{"formula": "TaNbW2Se8", "sg": "P3m1", "case": "neutral Se vacancy (site 1 of 8), 36-atom cell", "xc": "OFR2", "density of states N(E) averaged over approximately EF ± 0.4 eV [states/eV per atom]": 0.306}
{"formula": "hexagonal Pd2Ge", "sg": "P-62m", "case": "Al substituting for Pd (4-fold site), 5.56% Al", "xc": "r2SCAN", "unit cell dimension a [Å]": 6.834, "unit cell dimension c [Å]": 3.366, "doped-site bond distance d_avg, averaged over the 4 nearest neighbours [Å]": 2.626, "ΔV/V (per-atom volumes) [%]": 0.538}
{"formula": "HfZrCSi", "sg": "P4/mmm", "case": "(110) surface plane, 12.5 Å thick film", "xc": "MS-B86bl", "remark": "doubtful: it includes the strain energy of another functional's geometry", "surface energy [J/m^2]": 0.85}
{"formula": "Y2Hf2N3", "sg": "C2/m", "case": "neutral N vacancy (next to 3 Hf and 3 Y), 35-atom cell", "xc": "PBEsol", "density of states N(E) averaged over approximately EF ± 0.4 eV [states/eV per atom]": 0.423}
{"formula": "BaReF6", "sg": "R-3m", "xc": "r2SCAN", "volume per atom [Å³ per atom]": 14.9}
{"formula": "CdZn5S5Se", "sg": "Cm", "case": "neutral Se-on-S antisite (site 3 of 5), 36-atom cell, from the pure elements", "xc": "rMS-RPBEl", "remark": "doubtful: it includes the strain energy of another functional's geometry", "E_f [eV]": 0.24}
{"formula": "Co₅RuGe₂Si", "sg": "Amm2", "xc": "r2SCAN", "ΔEf [eV/atom]": -0.08}
{"formula": "AuSi7C8", "sg": "Cm", "case": "close pair", "xc": "PBEsol", "E_int of the pair (< 0 for attraction) [eV]": -1.534}